Mo 3d5/2 core electrons in Zn2Mo3O8 (P63mc) was studied in HSE06 hybrid DFT, where its core-level-to-VBM binding energy difference equals 227.87 eV.

Within r2SCAN meta-GGA, Cu3TeS3Cl (R3m) (remark: signs depend on the cell's orientation) is found to have a piezoelectric strain coefficient d15 of 13.5 pC/N, a piezoelectric strain coefficient d22 of 0.2 pC/N, a piezoelectric strain coefficient d31 of -0.1 pC/N and a piezoelectric strain coefficient d33 of 1.3 pC/N.